Relaxed structures from a DFT study of a free-standing (101) film of 8 cation layers cut from polar orthorhombic (Pca21) ZrO2; polar axis c, with 1 × (F⁻ added on the positive face and O replaced by F on the negative face) per 37 Å² cell

They can include metastable forms, forms that only their symmetry keeps from distorting, and reference structures, such as a clean host or a free molecule. Many lattices were held, and may come from another functional. Learned potentials proposed many of the starting structures, and made any amorphous part.

A film (2 F, 31 O and 16 Zr atoms), relaxed in r2SCAN+rVV10:
49
Lattice="5.0622 0 0 0 7.3253 0 0 0 30.2" pbc="T T F"
F 0.424 0.439 7.01
O 2.629 5.774 8.344
O 2.321 2.154 8.495
Zr 1.484 0.202 8.625
Zr 1.409 4.081 8.569
O 4.608 3.54 8.76
O 0.386 5.949 9.389
Zr 3.73 2.258 10.149
O 0.401 1.195 10.224
O 2.819 0.201 10.318
O 2.246 3.962 10.338
Zr 3.739 5.596 10.35
O 4.623 3.948 11.335
Zr 1.377 0.311 11.978
O 2.742 2.08 12.054
O 4.699 6.599 12.109
O 2.325 5.651 12.167
Zr 1.336 3.736 12.313
O 0.383 1.963 12.988
Zr 3.719 5.751 13.794
O 2.338 0.197 13.882
O 2.74 3.724 14.037
O 0.381 4.671 13.986
Zr 3.718 1.823 14.05
O 4.711 0.073 14.812
Zr 1.373 3.835 15.692
O 2.751 5.659 15.719
O 4.734 2.7 15.763
O 2.35 1.813 15.859
Zr 1.353 7.271 15.897
O 0.386 5.501 16.639
Zr 3.722 1.955 17.488
O 2.393 3.762 17.509
O 0.387 0.792 17.648
Zr 3.739 5.369 17.679
O 2.801 7.281 17.737
O 4.729 3.568 18.393
Zr 1.439 0.096 19.368
O 2.655 1.969 19.39
O 2.298 5.378 19.46
O 4.83 6.098 19.511
Zr 1.231 3.505 19.675
O 0.338 1.554 20.333
Zr 3.586 5.444 21.004
O 2.821 0.034 21.184
O 4.96 3.943 21.199
Zr 3.736 2.054 21.35
O 2.498 3.706 21.415
F 4.103 1.642 23.19
